DFT results

At the PBEsol level, Fe1 Ru1 (Cmmm) (at 12 GPa) shows a net magnetic moment of 1.56 μB per atom.
At the PBEsol level, spinel mercury chromium sulfide (+1.5% uniaxial strain along [001]) shows a net magnetic moment of 0.85 μB per atom. In experiments on unstrained HgCr2S4 (spinel, Fd-3m), the saturation moment per atom is 0.764 μB.
According to PBE, FeNi3B3 (Cc) (-1.6% biaxial strain in the (001) plane) has a net magnetic moment of 0.17 μB per atom.
According to PBEsol, Co3 Ir1 (P-6m2) has a net magnetic moment of 0.00 μB per atom.